DFT (r2SCAN) gives ordered CoAl₀.₇₅Ga₀.₂₅Ge [I4mm, No. 107] a net moment of 0.19 μB/atom.